Simulation summary

* CsAgIn2Te4 [P3121]: r²SCAN+rVV10 lattice thermal conductivity in its best direction at 300 K by the Boltzmann equation in r2SCAN 0.63 W/(m K)
* KGaSb4 [Pnma], temperature: 300: r²SCAN+rVV10 lattice thermal conductivity in its best direction at 300 K by the Boltzmann equation in r2SCAN 3.49 W/(m K), mean lattice thermal conductivity with one isotope of each element at 300 K by the Boltzmann equation in r2SCAN 1.68 W/(m K), share of the heat-carrying phonons' scattering that is by four-phonon collisions at 300 K by the Boltzmann equation in r2SCAN 10.7 %, free path beyond which half of the heat is carried at 300 K by the Boltzmann equation in r2SCAN 18.2 nm, lattice thermal conductivity along a at 300 K by the Boltzmann equation in r2SCAN 0.76 W/(m K), lattice thermal conductivity along b at 300 K by the Boltzmann equation in r2SCAN 3.49 W/(m K)
* Ru3IrSb9Te3 [R3], temperature: 300, grain: 50: r2SCAN meta-GGA lattice thermal conductivity in its best direction at 300 K by the Boltzmann equation in r2SCAN 12.66 W/(m K), mean lattice thermal conductivity with one isotope of each element at 300 K by the Boltzmann equation in r2SCAN 12.52 W/(m K), share of the heat-carrying phonons' scattering that is by four-phonon collisions at 300 K by the Boltzmann equation in r2SCAN 3.2 %, free path beyond which half of the heat is carried at 300 K by the Boltzmann equation in r2SCAN 187.9 nm, lattice thermal conductivity along a at 300 K by the Boltzmann equation in r2SCAN 12.04 W/(m K), lattice thermal conductivity along b at 300 K by the Boltzmann equation in r2SCAN 12.04 W/(m K)
* ZrSn2O6 [C2/m], temperature: 300: r2SCAN meta-GGA lattice thermal conductivity in its best direction at 300 K by the Boltzmann equation in r2SCAN 36.49 W/(m K), mean lattice thermal conductivity with one isotope of each element at 300 K by the Boltzmann equation in r2SCAN 21.42 W/(m K), share of the heat-carrying phonons' scattering that is by four-phonon collisions at 300 K by the Boltzmann equation in r2SCAN 4.0 %, free path beyond which half of the heat is carried at 300 K by the Boltzmann equation in r2SCAN 93.1 nm, lattice thermal conductivity along a at 300 K by the Boltzmann equation in r2SCAN 14.03 W/(m K), lattice thermal conductivity along b at 300 K by the Boltzmann equation in r2SCAN 36.49 W/(m K)
* LuAlO3 perovskite, temperature: 300: r2SCAN meta-GGA lattice thermal conductivity in its best direction at 300 K by the Boltzmann equation in r2SCAN 11.72 W/(m K), mean lattice thermal conductivity with one isotope of each element at 300 K by the Boltzmann equation in r2SCAN 11.25 W/(m K), share of the heat-carrying phonons' scattering that is by four-phonon collisions at 300 K by the Boltzmann equation in r2SCAN 4.9 %, free path beyond which half of the heat is carried at 300 K by the Boltzmann equation in r2SCAN 90.9 nm, lattice thermal conductivity along a at 300 K by the Boltzmann equation in r2SCAN 10.36 W/(m K), lattice thermal conductivity along b at 300 K by the Boltzmann equation in r2SCAN 11.72 W/(m K) [expt.: thermal conductivity = 11 W/(m K) (perovskite, single crystal, 298 K, undoped, approximate average of literature data)]
* Rb8In27Sb19 [R3], temperature: 300: r²SCAN+rVV10 lattice thermal conductivity in its best direction at 300 K by the Boltzmann equation in r2SCAN 0.43 W/(m K), mean lattice thermal conductivity with one isotope of each element at 300 K by the Boltzmann equation in r2SCAN 0.42 W/(m K), share of the heat-carrying phonons' scattering that is by four-phonon collisions at 300 K by the Boltzmann equation in r2SCAN 15.0 %, free path beyond which half of the heat is carried at 300 K by the Boltzmann equation in r2SCAN 19.2 nm, lattice thermal conductivity along a at 300 K by the Boltzmann equation in r2SCAN 0.42 W/(m K), lattice thermal conductivity along b at 300 K by the Boltzmann equation in r2SCAN 0.42 W/(m K)
* In2SbP [I-42d]: r²SCAN+rVV10 lattice thermal conductivity in its best direction at 300 K by the Boltzmann equation in r2SCAN 13.57 W/(m K)
* Lu2O2(O2) [C2/m]: r2SCAN meta-GGA lattice thermal conductivity in its best direction at 300 K by the Boltzmann equation in r2SCAN 22.57 W/(m K)
* RbMoF4 [P21/c], temperature: 300: r2SCAN meta-GGA (remark: without scattering by spins) lattice thermal conductivity in its best direction at 300 K by the Boltzmann equation in r2SCAN 0.69 W/(m K), mean lattice thermal conductivity with one isotope of each element at 300 K by the Boltzmann equation in r2SCAN 0.56 W/(m K), lattice thermal conductivity along a at 300 K by the Boltzmann equation in r2SCAN 0.41 W/(m K), lattice thermal conductivity along b at 300 K by the Boltzmann equation in r2SCAN 0.60 W/(m K), lattice thermal conductivity along c at 300 K by the Boltzmann equation in r2SCAN 0.64 W/(m K)
* ZnBe2O3 [I-4m2], temperature: 300: r2SCAN meta-GGA lattice thermal conductivity in its best direction at 300 K by the Boltzmann equation in r2SCAN 56.28 W/(m K), mean lattice thermal conductivity with one isotope of each element at 300 K by the Boltzmann equation in r2SCAN 50.04 W/(m K), share of the heat-carrying phonons' scattering that is by four-phonon collisions at 300 K by the Boltzmann equation in r2SCAN 4.4 %, free path beyond which half of the heat is carried at 300 K by the Boltzmann equation in r2SCAN 64.5 nm, lattice thermal conductivity along a at 300 K by the Boltzmann equation in r2SCAN 56.28 W/(m K), lattice thermal conductivity along b at 300 K by the Boltzmann equation in r2SCAN 56.28 W/(m K)
* ZnGa2GeN4 [I-42m], temperature: 300, grain: 2: r2SCAN meta-GGA lattice thermal conductivity in its best direction at 300 K by the Boltzmann equation in r2SCAN 91.96 W/(m K), mean lattice thermal conductivity with one isotope of each element at 300 K by the Boltzmann equation in r2SCAN 98.13 W/(m K), share of the heat-carrying phonons' scattering that is by four-phonon collisions at 300 K by the Boltzmann equation in r2SCAN 3.4 %, free path beyond which half of the heat is carried at 300 K by the Boltzmann equation in r2SCAN 355.2 nm, lattice thermal conductivity along a at 300 K by the Boltzmann equation in r2SCAN 87.01 W/(m K), lattice thermal conductivity along b at 300 K by the Boltzmann equation in r2SCAN 87.01 W/(m K)
* Al2TeO6 [P42/mnm], temperature: 300: r2SCAN meta-GGA lattice thermal conductivity in its best direction at 300 K by the Boltzmann equation in r2SCAN 36.02 W/(m K), mean lattice thermal conductivity with one isotope of each element at 300 K by the Boltzmann equation in r2SCAN 33.92 W/(m K), share of the heat-carrying phonons' scattering that is by four-phonon collisions at 300 K by the Boltzmann equation in r2SCAN 1.7 %, free path beyond which half of the heat is carried at 300 K by the Boltzmann equation in r2SCAN 97.2 nm, lattice thermal conductivity along a at 300 K by the Boltzmann equation in r2SCAN 31.03 W/(m K), lattice thermal conductivity along b at 300 K by the Boltzmann equation in r2SCAN 31.03 W/(m K)
* wurtzite GaN [P63mc], temperature: 300: r2SCAN meta-GGA lattice thermal conductivity in its best direction at 300 K by the Boltzmann equation in r2SCAN 232.21 W/(m K), mean lattice thermal conductivity with one isotope of each element at 300 K by the Boltzmann equation in r2SCAN 314.34 W/(m K), share of the heat-carrying phonons' scattering that is by four-phonon collisions at 300 K by the Boltzmann equation in r2SCAN 6.0 %, free path beyond which half of the heat is carried at 300 K by the Boltzmann equation in r2SCAN 357.8 nm, lattice thermal conductivity along a at 300 K by the Boltzmann equation in r2SCAN 229.73 W/(m K), lattice thermal conductivity along b at 300 K by the Boltzmann equation in r2SCAN 229.73 W/(m K) [expt.: thermal conductivity = 2 W/(cm K) (single crystal, 1e+18 carriers per cm³, in the basal plane, 298 K, n-type, laser flash)]
* MnIrSi3 [Pbcn], temperature: 300: r2SCAN meta-GGA lattice thermal conductivity in its best direction at 300 K by the Boltzmann equation in r2SCAN 5.43 W/(m K), mean lattice thermal conductivity with one isotope of each element at 300 K by the Boltzmann equation in r2SCAN 4.36 W/(m K), share of the heat-carrying phonons' scattering that is by four-phonon collisions at 300 K by the Boltzmann equation in r2SCAN 6.0 %, free path beyond which half of the heat is carried at 300 K by the Boltzmann equation in r2SCAN 46.7 nm, lattice thermal conductivity along a at 300 K by the Boltzmann equation in r2SCAN 3.79 W/(m K), lattice thermal conductivity along b at 300 K by the Boltzmann equation in r2SCAN 3.74 W/(m K)
* PtIr2OsP4Te4 [P1], temperature: 300: r2SCAN meta-GGA lattice thermal conductivity in its best direction at 300 K by the Boltzmann equation in r2SCAN 24.87 W/(m K), mean lattice thermal conductivity with one isotope of each element at 300 K by the Boltzmann equation in r2SCAN 24.85 W/(m K), share of the heat-carrying phonons' scattering that is by four-phonon collisions at 300 K by the Boltzmann equation in r2SCAN 4.6 %, free path beyond which half of the heat is carried at 300 K by the Boltzmann equation in r2SCAN 109.0 nm, lattice thermal conductivity along a at 300 K by the Boltzmann equation in r2SCAN 24.12 W/(m K), lattice thermal conductivity along b at 300 K by the Boltzmann equation in r2SCAN 21.00 W/(m K)
* rock-salt MgSe: r2SCAN meta-GGA lattice thermal conductivity in its best direction at 300 K by the Boltzmann equation in r2SCAN 10.68 W/(m K)